| Crystal | System | Functional | Remark | Wave number (harmonic) [cm⁻¹] |
|---|---|---|---|---|
| (101)-oriented alpha-cristobalite SiO2 with 4.9 Q3 Si-OH surface sites per nm² | loss peak (mostly the O-H stretch of OH bonded to Ru and Si) in the infrared difference spectrum (after less before, reacting groups only, field normal to the surface, 20 cm-1 line width) of the step O-Ru(C5H5)* + HCOOH → O-Ru(O2CH)* + CpH (earlier: RuCp2 binds at O-H and loses Cp as CpH), lateral cell size 1.6 nm² | r2SCAN+rVV10 | such values missed their lab check in r2SCAN+rVV10; the product may have lower forms | 3792 |